crystal & symmetry & case & theory & remark & ΔE_sub [eV] \\
\hline
Cs2NbSeCl5 & I4mm & S atom occupying a Se lattice site (SSe), substituted fraction x = 1/4 & DFT-HSE06 & doubtful: it includes the strain energy of another functional's geometry & -0.28 \\